r²SCAN+rVV10 run on trigonal ordered LiI0.8Br0.2 (#156) finished: I 5p PDOS per atom integrated over occupied states = 5.7, centre of gravity of the occupied I 5p states with respect to the top of the valence band = -1.17 eV, Br 4p PDOS per atom integrated over occupied states = 5.7, centre of gravity of the occupied Br 4p states with respect to the top of the valence band = -1.96 eV
r²SCAN run on tetragonal Zn3IrSr2Ge4 (#115) finished: average atomic basin volume of strontium from Bader analysis = 18.4 Å³, average atomic basin volume of iridium from Bader analysis = 24.8 Å³, average atomic basin volume of zinc from Bader analysis = 16.3 Å³, average atomic basin volume of germanium from Bader analysis = 21.8 Å³
r²SCAN+U run on Zn2CoWO6 (R3) finished: calculated energy gap = 2.62 eV
r²SCAN run on orthorhombic AlNi2Y (#51) finished: calculated energy gap = 0.00 eV
r²SCAN run on Ti3AlB4 (Pmmm) finished: unscreened Drude plasma frequency ħω_p = 3.22 eV, minimum Drude plasma frequency over polarization directions = 2.65 eV, lowest plasmon energy = 21.35 eV, solar absorptance α_s (opaque) = 46 %, visible light transmittance of a 10 nm film = 25 %, width of the hyperbolic region = 0.00 eV
r²SCAN run on monoclinic PdGeBi (#12) finished: σ_abs/V for a small spherical nanoparticle in water at λ = 400–700 nm = 14 μm²/μm³, σ_abs/V for a small spherical nanoparticle in water at λ = 700–1350 nm = 4.1 μm²/μm³
HSE run on monoclinic La4C5Cl2 (#12) finished: calculated energy gap = 0.00 eV
r²SCAN run on PtZnGa2 (Cmcm) finished: unscreened Drude plasma frequency ħω_p = 5.48 eV, minimum Drude plasma frequency over polarization directions = 4.75 eV, lowest plasmon energy = 15.06 eV, solar absorptance α_s (opaque) = 37 %, visible light transmittance of a 10 nm film = 20 %, width of the hyperbolic region = 0.00 eV
r²SCAN run on Pr5Tl3 (I4/mcm) finished: Pr 5d PDOS per atom integrated over occupied states = 2.1, occupied Pr 5d band center relative to the Fermi level = -1.22 eV, Tl 6s PDOS per atom integrated over occupied states = 1.3, occupied Tl 6s band center relative to the Fermi level = -6.56 eV, Tl 6p PDOS per atom integrated over occupied states = 2.3, occupied Tl 6p band center relative to the Fermi level = -1.25 eV
r²SCAN+rVV10 run on InSn2Bi (I-42d) finished: Fermi-level DOS projected onto In 5s orbitals (per eV per In atom) = 0.012, Fermi-level DOS projected onto In 5p orbitals (per eV per In atom) = 0.086, Fermi-level DOS projected onto Sn 5s orbitals (per eV per Sn atom) = 0.017, Fermi-level DOS projected onto Sn 5p orbitals (per eV per Sn atom) = 0.10, Fermi-level DOS projected onto Bi 6s orbitals (per eV per Bi atom) = 0.018, Fermi-level DOS projected onto Bi 6p orbitals (per eV per Bi atom) = 0.073
r²SCAN+rVV10 run on orthorhombic Bi2ZnMgNa2 (#72) finished: mean atomic volume = 26.8 Å³ per atom
HSE run on tetragonal TiCdAg2S4 (#121) finished: calculated E_g^dir = 2.27 eV, calculated electronic band gap E_g with SOC included = 1.78 eV
r²SCAN+rVV10 run on tetragonal LaCa4Se5 (#139) finished: average atomic basin volume of calcium from Bader analysis = 14.0 Å³, average atomic basin volume of lanthanum from Bader analysis = 22.7 Å³, average atomic basin volume of selenium from Bader analysis = 37.0 Å³
r²SCAN+rVV10 run on orthorhombic GaNaBr4 (#62) finished: sodium electric field gradient (V_zz) = -0.41 ×10²¹ V/m², asymmetry parameter η of the Na EFG tensor = 0.76, absolute value of the nuclear quadrupole coupling constant of sodium = 1.04 MHz, highest Na NQR frequency = 0.567 MHz, gallium electric field gradient (V_zz) = -1.83 ×10²¹ V/m², asymmetry parameter η of the Ga EFG tensor = 0.91
r²SCAN+rVV10 run on monoclinic ZrMnSe3 (#11) finished: energy above hull (E_hull) = 39 meV per atom, cohesive energy = 4.78 eV per atom, calculated density = 5.45 g cm⁻³
r²SCAN+U run on RbVF4·2H2O (C2/c) finished: Weiss temperature = 0.31 K